DFT results

According to r2SCAN+rVV10 on rev-vdW-DF2 geometries, an ordered monolayer of the carboxylic acid C12H25NO2 (R-COOH → RCOO* + ½ H2, R = 11-aminoundecyl) on (0001) face of bare ruthenium (5.29 molecules per nm², 1 per cell) (remark: this kind of calculation missed its lab check; such changes were mostly too negative) has a work function difference (coated minus uncoated) of -2.27 eV.
According to optB88-vdW on rev-vdW-DF2 geometries, an ordered monolayer of the amine C10H6F17N (R-NH2 → RNH2*, R = 1H,1H,2H,2H-perfluorodecyl) on bare rutile GeO2(110) (2.8 molecules per nm², 1 per cell) (remark: this kind of calculation missed its lab check; sensitive to the slab's thickness; such changes were mostly too negative) has a work function change upon coating (vacuum level shift, no band bending) of -1.38 eV.
At the r2SCAN+rVV10 on rev-vdW-DF2 geometries level, an ordered monolayer of the thiol C6HF5S (R-SH → RS* + ½ H2, R = pentafluorophenyl) on (111) face of bare nickel (2.75 molecules per nm², 1 per cell) (remark: this kind of calculation missed its lab check; such changes were mostly too negative; a lower structure may have been missed) shows a work function difference (coated minus uncoated) of -0.27 eV.
At the r2SCAN+rVV10 on rev-vdW-DF2 geometries level, an ordered monolayer of the phosphonic acid C12H27O3P (R-PO(OH)2 → RPO3* + H2, R = dodecyl) on (111) face of bare silver (3.97 molecules per nm², 2 per cell) (remark: this kind of calculation missed its lab check; such changes were mostly too negative) shows a work function difference (coated minus uncoated) of 0.74 eV.
According to BEEF-vdW on rev-vdW-DF2 geometries, an ordered monolayer of the carboxylic acid C9H18O2 (R-COOH → RCOO* + H*, R = octyl, H* on a surface anion) on bare AlN(10-10) (2.59 molecules per nm², 2 per cell) (remark: this kind of calculation missed its lab check; such changes were mostly too negative) has a work function change upon coating (vacuum level shift, no band bending) of -1.43 eV.
According to rev-vdW-DF2, an ordered monolayer of the alcohol C12H26O (R-OH → RO* + ½ H2, R = dodecyl) on (100) face of bare copper (5.26 molecules per nm², 2 per cell) (remark: this kind of calculation missed its lab check; such changes were mostly too negative) has a work function difference (coated minus uncoated) of -1.23 eV.
At the BEEF-vdW on rev-vdW-DF2 geometries level, an ordered monolayer of the sulfonic acid C4H10O3S (R-SO3H → RSO3* + ½ H2, R = butyl) on (111) face of bare platinum (4.28 molecules per nm², 2 per cell) (remark: this kind of calculation missed its lab check; such changes were mostly too negative; includes a rearrangement of the surface) shows a work function difference (coated minus uncoated) of -1.17 eV.
According to BEEF-vdW on rev-vdW-DF2 geometries, an ordered monolayer of the aminosilane C8H21NSi (O-H* + R-SiMe2(NMe2) → O-SiMe2R* + HNMe2, R = butyl) on hydroxylated α-Al2O3(1-102), with 4.1 terminal OH and 4.1 bridging OH per nm² (2.05 molecules per nm², 1 per cell) (remark: this kind of calculation missed its lab check; such changes were mostly too negative) has a work function change upon coating (vacuum level shift, no band bending) of 0.20 eV.
According to BEEF-vdW on rev-vdW-DF2 geometries, an ordered monolayer of the carboxylic acid C19H38O2 (R-COOH → RCOO* + H*, R = octadecyl, H* on a surface anion) on bare rutile TiO2(110) (2.61 molecules per nm², 1 per cell) (remark: this kind of calculation missed its lab check; sensitive to the slab's thickness; such changes were mostly too negative) has a work function change upon coating (vacuum level shift, no band bending) of -1.34 eV.
At the rev-vdW-DF2 level, an ordered monolayer of C6H6O (R-OH → RO* + ½ H2, R = phenyl) on (111) face of bare aluminum (4.84 molecules per nm², 2 per cell) (remark: this kind of calculation missed its lab check; such changes were mostly too negative; a thicker slab binds a little more weakly) shows a work function difference (coated minus uncoated) of -0.27 eV.
At the optB88-vdW on rev-vdW-DF2 geometries level, an ordered monolayer of the alcohol C10H5F17O (R-OH → RO* + H*, R = 1H,1H,2H,2H-perfluorodecyl, H* on a surface anion) on bare rutile SnO2(110) (2.33 molecules per nm², 1 per cell) (remark: this kind of calculation missed its lab check; sensitive to the slab's thickness; such changes were mostly too negative) shows a work function change upon coating (vacuum level shift, no band bending) of -0.28 eV.
At the optB88-vdW on rev-vdW-DF2 geometries level, an ordered monolayer of the sulfonic acid C6H6O3S (R-SO3H → RSO3* + H*, R = phenyl, H* on a surface anion) on bare tetragonal SrTiO3(001), SrO-ended (4.95 molecules per nm², 3 per cell) (remark: this kind of calculation missed its lab check; such changes were mostly too negative; includes a rearrangement of the surface) shows a work function change upon coating (vacuum level shift, no band bending) of 1.28 eV.
At the rev-vdW-DF2 level, an ordered monolayer of the thiol C6HF5S (R-SH → RS* + H*, R = pentafluorophenyl, H* on a surface anion) on (-111) face of bare monoclinic HfO2 (3.44 molecules per nm², 3 per cell) (remark: this kind of calculation missed its lab check; such changes were mostly too negative; protons moved, so the layer isn't quite the equation's product) shows a work function change upon coating (vacuum level shift, no band bending) of 0.45 eV.
At the optB88-vdW on rev-vdW-DF2 geometries level, an ordered monolayer of the alkyne C12H5F17 (R-C≡CH → RCC* + ½ H2, R = 1H,1H,2H,2H-perfluorodecyl) on (111) face of bare iridium (2.24 molecules per nm², 1 per cell) (remark: this kind of calculation missed its lab check; such changes were mostly too negative; noisy by about 0.05 eV) shows a work function difference (coated minus uncoated) of -0.46 eV.
At the BEEF-vdW on rev-vdW-DF2 geometries level, an ordered monolayer of the thiol C10H5F17S (R-SH → RS* + ½ H2, R = 1H,1H,2H,2H-perfluorodecyl) on bare WC(0001), ending in W (2.28 molecules per nm², 1 per cell) (remark: this kind of calculation missed its lab check; such changes were mostly too negative) shows a work function difference (coated minus uncoated) of -0.78 eV.
At the r2SCAN+rVV10 on rev-vdW-DF2 geometries level, an ordered monolayer of the thiol C8H18S (R-SH → RS* + H*, R = octyl, H* on a surface anion) on bare RuO2(110) (5.1 molecules per nm², 2 per cell) (remark: this kind of calculation missed its lab check; r2SCAN+rVV10's magnetism here may be an artefact; such changes were mostly too negative; a packing that reacted further is lower, so the layer may not last; without spin, though the layer may be magnetic) shows a work function difference (coated minus uncoated) of -2.15 eV.
At the BEEF-vdW on rev-vdW-DF2 geometries level, an ordered monolayer of the sulfonic acid C6H6O3S (R-SO3H → RSO3* + H*, R = phenyl, H* on a surface anion) on bare wurtzite ZnO(10-10) (2.39 molecules per nm², 2 per cell) (remark: this kind of calculation missed its lab check; such changes were mostly too negative) shows a work function change upon coating (vacuum level shift, no band bending) of -0.58 eV.
According to r2SCAN+rVV10 on rev-vdW-DF2 geometries, an ordered monolayer of the amine C10H6F17N (R-NH2 → RNH2*, R = 1H,1H,2H,2H-perfluorodecyl) on (111) face of bare rhodium (3.22 molecules per nm², 2 per cell) (remark: this kind of calculation missed its lab check; such changes were mostly too negative) has a work function difference (coated minus uncoated) of -1.06 eV.
At the BEEF-vdW on rev-vdW-DF2 geometries level, an ordered monolayer of the amine C6H7N (R-NH2 → RNH2*, R = phenyl) on bare β-Mo2N(001) (3.69 molecules per nm², 2 per cell) (remark: this kind of calculation missed its lab check; r2SCAN+rVV10's magnetism here may be an artefact; such changes were mostly too negative; a ring has leant over, and binds through its carbons) shows a work function difference (coated minus uncoated) of -1.19 eV.
According to optB88-vdW on rev-vdW-DF2 geometries, an ordered monolayer of the thiol C10H5F17S (R-SH → RS* + ½ H2, R = 1H,1H,2H,2H-perfluorodecyl) on bare W2N(001) crystallizing in the tetragonal β-Mo2N type (2.18 molecules per nm², 2 per cell) (remark: this kind of calculation missed its lab check; such changes were mostly too negative; noisy by about 0.05 eV) has a work function difference (coated minus uncoated) of -0.45 eV.
According to rev-vdW-DF2, an ordered monolayer of the silanetriol C7H10O3Si (O-H* + R-Si(OH)3 → O-Si(OH)2R* + H2O, R = benzyl) on 4H-SiC(0001), with one OH on each top Si atom (4.07 molecules per nm², 2 per cell) (remark: this kind of calculation missed its lab check; on the hexagonally stacked one of this polytype's two terraces; such changes were mostly too negative; the silanes aren't cross-linked; the uncoated slab has two close forms, which differ in work function) has a work function change upon coating (vacuum level shift, no band bending) of 1.06 eV.
At the rev-vdW-DF2 level, an ordered monolayer of the alcohol C18H38O (R-OH → RO* + ½ H2, R = octadecyl) on bare TiN(100) surface (3.74 molecules per nm², 1 per cell) (remark: this kind of calculation missed its lab check; such changes were mostly too negative) shows a work function difference (coated minus uncoated) of -0.01 eV.
At the r2SCAN+rVV10 on rev-vdW-DF2 geometries level, an ordered monolayer of the phosphonic acid C10H6F17O3P (R-PO(OH)2 → RPO3H* + ½ H2, R = 1H,1H,2H,2H-perfluorodecyl) on bare NiAl(110) surface (2.89 molecules per nm², 1 per cell) (remark: this kind of calculation missed its lab check; such changes were mostly too negative) shows a work function difference (coated minus uncoated) of -0.15 eV.
At the optB88-vdW on rev-vdW-DF2 geometries level, an ordered monolayer of the carboxylic acid C7H5F9O2 (R-COOH → RCOO* + ½ H2, R = 1H,1H,2H,2H-perfluorohexyl) on (110) face of bare tungsten (2.36 molecules per nm², 1 per cell) (remark: this kind of calculation missed its lab check; such changes were mostly too negative; noisy by about 0.05 eV; a carboxylate has bent over, and binds through its carbon too) shows a work function difference (coated minus uncoated) of 0.30 eV.
According to BEEF-vdW on rev-vdW-DF2 geometries, an ordered monolayer of the phosphonic acid C6H7O3P (R-PO(OH)2 → RPO3H* + H*, R = phenyl, H* on a surface anion) on (001) face of bare monoclinic ZrO2 (2.48 molecules per nm², 2 per cell) (remark: this kind of calculation missed its lab check; such changes were mostly too negative; the surface may rebuild to a lower form; protons moved, so the layer isn't quite the equation's product; includes a rearrangement of the surface) has a work function change upon coating (vacuum level shift, no band bending) of -1.89 eV.